Computed values

Within r2SCAN meta-GGA, Au incorporated on the Ni sublattice (next to 4 Co, 2 Fe, 2 Mn and 4 Ni) in MnFeCo<sub>2</sub>Ni<sub>4</sub> [P-4m2] (substituted fraction x = 1/16) is found to have a substitution energy E<sub>sub</sub> of 0.5 eV.